rev-vdW-DF2 run on Al(C2H5)(dmap) adsorbed on Al/Cu-terminated η2-CuAl(001) (axes b < c < a), dmap: 1-dimethylamino-2-propoxide finished: minimum Al-Al bond length between adsorbate and surface = 2.56 Å, shortest interfacial O–Al bond, adsorbate O to surface Al = 1.90 Å, internal Al-C bond length of the adsorbate = 2.00 Å, longest intra-adsorbate C-C bond length = 1.54 Å, internal Al-O bond length of the adsorbate = 1.88 Å, internal C-O bond length of the adsorbate = 1.45 Å
rev-vdW-DF2 run on Al(N(CH₃)₂)Cl₂* on Al-terminated Ni₂Al₃(101̄1) finished: minimum Al-Al bond length between adsorbate and surface = 2.52 Å, shortest interfacial N–Al bond, adsorbate N to surface Al = 2.04 Å, shortest interfacial Cl–Al bond, adsorbate Cl to surface Al = 2.39 Å, internal Al-N bond length of the adsorbate = 1.99 Å, internal C-N bond length of the adsorbate = 1.49 Å, longest aluminum-chlorine bond length in the adsorbate = 2.35 Å
rev-vdW-DF2 run on AlH(CH₃)₂* on Al/Ir-terminated IrAl(110) precovered with 3.9 Al*/nm², A = 1.02 nm² (remark: it may split as it lands) finished: minimum Al-Al bond length between adsorbate and surface = 2.69 Å, shortest interfacial H–Al bond, adsorbate H to surface Al = 1.67 Å, longest aluminum-carbon bond length in the adsorbate = 1.98 Å, internal Al-H bond length of the adsorbate = 1.88 Å
rev-vdW-DF2 run on Al(CH₃)₂* on Al/Rh-terminated RhAl(110) precovered with 15.8 Al*/nm², A = 1.01 nm² finished: minimum Al-Al bond length between adsorbate and surface = 2.64 Å, shortest interfacial C–Al bond, adsorbate C to surface Al = 2.25 Å, longest aluminum-carbon bond length in the adsorbate = 2.14 Å, longest carbon-hydrogen bond length in the adsorbate = 1.11 Å
rev-vdW-DF2 run on Al(C₂H₅)₃ adsorbed on the PF₃-precovered Al-terminated RuAl(100) surface (1.9 PF₃/nm²), A = 1.07 nm² (remark: an adsorbed state may be short-lived) finished: minimum Al-Al bond length between adsorbate and surface = 2.61 Å, shortest interfacial Al–Ru bond, adsorbate Al to surface Ru = 2.64 Å, shortest interfacial C–Al bond, adsorbate C to surface Al = 2.17 Å, longest aluminum-carbon bond length in the adsorbate = 2.29 Å, longest intra-adsorbate C-C bond length = 1.54 Å
rev-vdW-DF2 run on Al(N(CH3)2)2 adsorbed on Al/Co-terminated CoAl(110) precovered with 14.3 Al per nm², 0.91 nm² cell finished: minimum Al-Al bond length between adsorbate and surface = 2.75 Å, shortest interfacial N–Al bond, adsorbate N to surface Al = 1.99 Å, internal Al-N bond length of the adsorbate = 2.06 Å, internal C-N bond length of the adsorbate = 1.48 Å
rev-vdW-DF2 run on Al(CH₃)₂ adsorbed on the CH₃CH(CH₃)O-precovered Al-terminated Al₃Ti(110) surface (3.6 CH₃CH(CH₃)O/nm²), A = 1.4 nm² (remark: the layer rearranges into a higher form than its reference, and a lower one may exist; an adsorbed state may be short-lived) finished: minimum Al-Al bond length between adsorbate and surface = 2.87 Å, shortest interfacial Al–Ti bond, adsorbate Al to surface Ti = 3.12 Å, internal Al-C bond length of the adsorbate = 2.00 Å, longest carbon-hydrogen bond length in the adsorbate = 1.11 Å
rev-vdW-DF2 run on Al(CH3) adsorbed on Al-terminated γ-TiAl(110) precovered with 15.3 Al per nm², A = 1.37 nm² finished: minimum Al-Al bond length between adsorbate and surface = 2.71 Å, internal Al-C bond length of the adsorbate = 1.98 Å, internal C-H bond length of the adsorbate = 1.10 Å